formula	space group	method	formation energy per atom [eV atom⁻¹]
rhombohedral KPd3Bi4	R-3m	r²SCAN	-0.31